Simulation summary

Task: estimate the mBEEF result for the Sc3S2 (0001) surface (space group R-3c, no. 167) (11.7-Å-thick slab) (remark: doubtful: it includes the strain energy of another functional's geometry).
Answer: surface energy per unit area 1.1 J m⁻²

Task: estimate the PBEsol result for the IrCoAl2 (110) surface (space group P4/mmm, no. 123) (10.3-Å-thick slab).
Answer: surface energy per unit area 2.3 J m⁻²

Q: What does PBEsol give for the TiNbGe2Si2 (100) surface (space group C2, no. 5) (6.4-Å-thick slab)?
A: The surface energy per unit area is 1.9 J m⁻².

Q: What does r²SCAN+SOC give for the (100) surface of RhCu2In (space group I-4m2) (5.8 Å film) (remark: doubtful: it includes the strain energy of another functional's geometry)?
A: The surface energy per unit area is 1.5 J m⁻².

Task: estimate the r2SCAN result for the Y3Rh2PdIn3 (10-10) surface (space group P-62m, no. 189) (19.4-Å-thick slab).
Answer: surface energy per unit area 1.4 J m⁻²

Task: estimate the LDA result for the ScRhPtSn (100) surface (space group I-4m2, no. 119) (4.2-Å-thick slab) (remark: doubtful: it includes the strain energy of another functional's geometry).
Answer: surface energy per unit area 1.6 J m⁻²

Task: estimate the HISS result for the SrPtGe (001) surface (space group P213, no. 198) (9.9-Å-thick slab) (remark: doubtful: it includes the strain energy of another functional's geometry).
Answer: surface energy per unit area 1.1 J m⁻²

Task: estimate the LDA result for the Y5PtZn4 (101) surface (space group P4/mmm, no. 123) (13.8-Å-thick slab) (remark: doubtful: it includes the strain energy of another functional's geometry).
Answer: surface energy per unit area 1.4 J m⁻²

Task: estimate the HSE06 result for the Mg5Ga2 (001) surface (space group C2/c, no. 15) (6.8-Å-thick slab) (remark: doubtful: it includes the strain energy of another functional's geometry).
Answer: surface energy per unit area 0.8 J m⁻²

Task: estimate the r2SCAN result for the La2Pd6Al (10-10) surface (space group P-3m1, no. 164) (9.9-Å-thick slab).
Answer: surface energy per unit area 1.3 J m⁻²

Q: What does r2SCAN give for the (11-20) surface of ZrIrAs (space group P-6m2) (4.3 Å film)?
A: The surface energy per unit area is 1.7 J m⁻².

Q: What does AM05 give for the ScIn3GaN5 (11-20) surface (space group R3m, no. 160) (6.9-Å-thick slab) (remark: doubtful: it includes the strain energy of another functional's geometry)?
A: The surface energy per unit area is 1.4 J m⁻².

Q: What does MACE-MPA-0 (machine-learned potential) give for the Ti3CoPd2 (110) surface (space group P4/mmm, no. 123) (7.9-Å-thick slab)?
A: The surface energy per unit area is 1.7 J m⁻².

Q: What does mBEEF give for the CaRhSi (100) surface (space group P4/nmm, no. 129) (10.2-Å-thick slab) (remark: doubtful: it includes the strain energy of another functional's geometry)?
A: The surface energy per unit area is 1.2 J m⁻².

Task: estimate the r²SCAN+rVV10 result for the (110) surface of MgVCo2 (space group P4/mmm) (8.1 Å film) (remark: doubtful: it includes the strain energy of another functional's geometry).
Answer: surface energy per unit area 2.4 J m⁻²

Q: What does HSE06 give for the (10-10) surface of Sc4RhPt2Zn (space group R-3m) (4.0 Å film) (remark: doubtful: it includes the strain energy of another functional's geometry)?
A: The surface energy per unit area is 1.5 J m⁻².

Q: What does r2SCAN give for the (11-20) surface of LaRh2CoGa4 (space group R-3m) (8.3 Å film)?
A: The surface energy per unit area is 1.4 J m⁻².

Q: What does HSE06 give for the Nb4Ru5Ir (100) surface (space group P-1, no. 2) (8.9-Å-thick slab) (remark: doubtful: it includes the strain energy of another functional's geometry)?
A: The surface energy per unit area is 2.5 J m⁻².

Q: What does PET-OMat-S (machine-learned potential) give for the Pt8PdAl2 (001) surface (space group C2/m, no. 12) (5.9-Å-thick slab)?
A: The surface energy per unit area is 1.7 J m⁻².

Task: estimate the r²SCAN+SOC result for the NbSi2C3 (100) surface (space group Imm2, no. 44) (9.4-Å-thick slab).
Answer: surface energy per unit area 2.0 J m⁻²

Q: What does MACE-MPA-0 (machine-learned potential) give for the CaAu2GaAl (100) surface (space group P4/nmm, no. 129) (4.3-Å-thick slab)?
A: The surface energy per unit area is 0.7 J m⁻².

Task: estimate the PET-OMat-S (machine-learned potential) result for the ilmenite-type NiTiO3 (11-20) surface (5.0-Å-thick slab) (remark: not the ground state).
Answer: surface energy per unit area 1.3 J m⁻²

Task: estimate the EAM (force field) result for the ZrTi2Fe3 (110) surface (space group P4/mmm, no. 123) (4.2-Å-thick slab).
Answer: surface energy per unit area 2.0 J m⁻²

Q: What does rev-vdW-DF2 give for the NiBi2 (001) surface (space group Pa-3, no. 205) (9.7-Å-thick slab) (remark: doubtful: it includes the strain energy of another functional's geometry)?
A: The surface energy per unit area is 0.5 J m⁻².

Task: estimate the PET-OMAD-S (machine-learned potential) result for the MgTi2Pt2 (100) surface (space group P4/mbm, no. 127) (3.8-Å-thick slab).
Answer: surface energy per unit area 1.9 J m⁻²

Q: What does PBEsol give for the Ta2Rh3 (010) surface (space group Fdd2, no. 43) (13.1-Å-thick slab)?
A: The surface energy per unit area is 3.0 J m⁻².

Q: What does HSE06 give for the (100) surface of TaNi5 (space group C2/m) (7.6 Å film) (remark: doubtful: it includes the strain energy of another functional's geometry)?
A: The surface energy per unit area is 2.4 J m⁻².

Q: What does MS-B86bl give for the InAl3As2Sb2 (11-20) surface (space group P3m1, no. 156) (8.5-Å-thick slab) (remark: doubtful: it includes the strain energy of another functional's geometry)?
A: The surface energy per unit area is 0.4 J m⁻².

Q: What does PET-OMAD-S (machine-learned potential) give for the YSbS3 (010) surface (space group P21/m, no. 11) (10.1-Å-thick slab)?
A: The surface energy per unit area is 0.5 J m⁻².

Q: What does vdW-DF-C09 give for the (100) surface of ZrIr2In (space group I4/mmm) (4.3 Å film) (remark: doubtful: it includes the strain energy of another functional's geometry)?
A: The surface energy per unit area is 2.4 J m⁻².

Task: estimate the r²SCAN+D3(BJ)+SOC result for the Cu3Au-type MgPt3 (111) surface (11.3-Å-thick slab) (remark: doubtful: it includes the strain energy of another functional's geometry).
Answer: surface energy per unit area 2.1 J m⁻²

Task: estimate the EAM (force field) result for the W5Mo4 (101) surface (space group I4/mmm, no. 139) (11.9-Å-thick slab).
Answer: surface energy per unit area 2.8 J m⁻²